monoclinic HfO₂, point defect Mg_Hf, 25% Mg-doped; rev-vdW-DF2; total spin magnetic moment of the cell 1.999 μB; maximum local spin moment 0.523 μB
ScIn4GaN6 [Cm], neutral In vacancy (site 1 of 4), 36-atom cell; r²SCAN; total spin magnetic moment of the cell 3 μB; maximum local spin moment 0.690 μB
Si₂Te₂I [P1̄], point defect P_Si (next to 1 Si and 3 Te), site fraction 1/12; DD-r²SCANH; total spin magnetic moment of the cell 1 μB; maximum local spin moment 0.338 μB
MgTa2N4 [Cmcm], neutral N vacancy (next to 4 Ta), 42-atom cell; r²SCAN+D3(BJ) (remark: doubtful); total spin magnetic moment of the cell 0.333 μB; maximum local spin moment 0.019 μB
β-Si₃N₄, point defect Nb_Si, 8.33% Nb-doped; r²SCAN+rVV10; total spin magnetic moment of the cell 1 μB
Cu₃Nb₂O₈ [P1̄], point defect Cr_Cu (site 1 of 2), site fraction 1/6; r²SCAN (remark: not the ground state; doubtful: two programs disagree under PBEsol); total spin magnetic moment of the cell 7 μB; maximum local spin moment 2.527 μB
zinc-blende GaN [F-43m], Br substituting for N, 1 in 16; r²SCAN (remark: doubtful: the moment doesn't fit the electron count, so bands are partly filled on this k-mesh); total spin magnetic moment of the cell 0.518 μB; maximum local spin moment 0.016 μB
bcc Na, point defect Ti_Na, site fraction 1/32; MS-B86bl (remark: doubtful); total spin magnetic moment of the cell 3.669 μB